r²SCAN run on Ti5NbCN5 [P3m1] finished: cell parameter a = 3.016 Å, cell length c = 14.92 Å
HISS run on NbPdSi [No. 62], vanadium atom occupying a Nb lattice site, 25% V finished: density of electronic states g(E) within roughly 0.4 eV on either side of the Fermi level = 0.371 states/eV per atom
HSE12s+SOC run on ordered In₀.₅Ga₀.₅AlO₃ (001) surface [No. 15], 5.2 Å film finished: theoretical energy band gap = 3.33 eV
r2SCAN-L run on Co₂PdNi [No. 187] finished: density of electronic states g(E) within roughly 0.4 eV on either side of the Fermi level = 1.041 states/eV per atom, near-EF spin polarization = -68.38 %, maximum site-projected spin moment = 1.814 μ_B